formula  space group  system  measured  functional  remark  EA [eV]
(11-20) Cd3Hg2STe4 surface  No. 160  6.8 Å thick  -  HSE06  -  3.75
Ge3N4  -  (0001) film, about 8 Å thick, with Sb for the outermost N  -  PBEsol  -  4.44
As2Cs2Ga2O  -  (110) film, about 8 Å thick, orientation given in the ordered crystal's axes, with potassium in place of the outermost cesium  -  LDA  -  2.64
(100) PbFCl-type ClOY surface  -  5.8 Å thick  -  HSE06@PBE  -  1.76
(100) S3Se2Zn5 surface  No. 44  7.7 Å thick  -  N12  -  3.32
(001) O4SnZr surface  No. 15  7.6 Å thick  -  PBEsol  -  4.05
(10-11) ilmenite-type GeO3Zn surface  -  16.5 Å thick  -  r2SCAN+D3(BJ)  -  4.83
(10-10) Cd3SSe2 surface  No. 186  11.0 Å thick  -  r2SCAN  -  4.36
(100) AlMg2NaSe4 surface  No. 121  9.4 Å thick  -  PBEsol  -  4.06
Bi2BrIO2  -  neutral iodine-on-bromine antisite defect in a sheet, cell size N_atoms = 24  -  r2SCAN+D4  doubtful  4.73
Sr2CdAs2  Cmc21  (100) surface, 4.4 Å film  -  r2SCAN  -  2.65
HfS6SnTi  No. 8  sheet, 3-layer-thick film  -  r2SCAN+D3(BJ)  doubtful  5.86
(010) Ge2SeSnTe2 surface  No. 8  8.3 Å thick  -  PBEsol  -  4.23
SSb4Te5  -  neutral tellurium monovacancy (site 5 of 5) in a sheet, cell size N_atoms = 20  -  HISS  doubtful  4.48
(001) GaLiO6Si2 clinopyroxene surface  No. 15  9.9 Å thick  -  HISS  -  3.02
InSbSe3  No. 156  sheet, 3-layer-thick film  -  HSE06+D3  doubtful  4.31
Al2PAs  I-42d  (110) surface, 9.8 Å film  -  PBEsol  -  4.74
LiSrBi  P4/nmm  (100) surface, 9.6 Å film  -  PBEsol  -  3.00
MgMoO6Te  -  tantalum substituting for molybdenum in a sheet, 1 of 4 replaced  -  BEEF-vdW  -  7.84
Sn2S3Se  C2/m  sheet, 1 layer  -  r2SCAN+D3(BJ)  -  5.20
(110) Sn2SrTe3 surface  No. 26  12.1 Å thick  -  BEEF-vdW  -  3.57
CuMnTe3Y  No. 63  sheet, 1 ML  -  HSE06  doubtful  4.34
Mg3SSe2  Cc  (010) surface, 6.2 Å film  -  r2SCAN+rVV10  -  2.89
(001) OSiSr3 surface  No. 62  7.0 Å thick  -  HSE12s  -  1.62
RbAu2AsS4  I222  (001) surface, 8.6 Å film  -  vdW-DF-C09  -  3.83
GaAlSb2  Pmn21  (100) surface, 4.3 Å film  -  PBEsol  -  3.86
N2O6Pd  No. 14  sheet, 2-layer-thick film  -  r2SCAN+rVV10  -  5.35
Ba2HIO  -  (100) film, about 12 Å thick, orientation given in the ordered crystal's axes, with lead in place of the outermost barium  -  WC  -  2.06
(11-20) AgPSr surface  No. 194  8.7 Å thick  -  PBEsol  -  3.16
(110) α-Rb2Te surface  -  9.4 Å thick  Rb2Te (phase not stated): electron affinity = 0.5 eV  HSE12s+SOC  -  1.36
(010) BiCaO3 surface  No. 14  6.0 Å thick  -  TM  -  4.18
(010) MgSe2Zn surface  No. 26  14.2 Å thick  -  r2SCAN+D3(BJ)+SOC  -  3.50